TiTeS (P21/m) by r2SCAN+rVV10 -> reflectance at 450 nm 32 %, reflectance at 550 nm 34 %, reflectance at 633 nm 40 %, reflectance at 650 nm 41 %
orthorhombic Ag2PdBr2Cl2 (#64) by r2SCAN+rVV10 -> formation energy -0.5 eV atom⁻¹
tetragonal PtSn5 (#140), 119Sn Mössbauer effect by DFT (r2SCAN) -> average isomer shift relative to CaSnO3 or SnO2 2.62 mm/s
orthorhombic ordered SrGa2.5Al1.5 (#72) by DFT (r2SCAN) -> occupation n_4s per Ga atom 1.1, mean energy of the filled gallium 4s states measured from the Fermi level -6.66 eV, occupation n_4p per Ga atom 2.4, mean energy of the filled gallium 4p states measured from the Fermi level -3.25 eV, occupation n_3p per Al atom 2.2, mean energy of the filled aluminum 3p states measured from the Fermi level -3.52 eV